{"compound": "polar-face SiO2/4H-SiC structure with one C atom near the interface replaced by O", "system": "0.5 Å into the 4H-SiC from interface 1, the Si face, (0001), of 4H-SiC against SiO2, at a site bonded to 4 Si", "method": "TASK", "remark": "one site in one model; shallow levels aren't counted; its depth differs with its charge", "stable charge with the Fermi level at the VBM of 4H-SiC [e]": 2, "stable charge with the Fermi level at the CBM of 4H-SiC [e]": 0.00}